trigonal NbW₂MoTe₈ in P3m1, No. 156 was studied in HSE06, where its theoretical band gap equals 0.00 eV.

Sn3SeTe2 in Immm (on the lattice of Ge3SeTe2) was studied in HSE06, where its theoretical band gap equals 0.00 eV.

Within LMBJ, tetragonal In₄AsSb₃ in I4̄2m, No. 121 (on the lattice of Ga4AsSb3) is found to have a theoretical band gap of 1.19 eV.

monoclinic Si₄Se₅O in C2/m, No. 12 was studied in MS-B86bl, where its theoretical band gap equals 0.00 eV.